Simulation summary

compound & case & functional & remark & distance from the K atom to its nearest neighbour, C (charge +2) [Å] & displacement of the K atom from the lattice site (charge +2) [Å] \\
\hline
diamond (C) & substitutional K atom & DD-RSH-CAM & this charge state isn't settled & 1.97 & 0.15 \\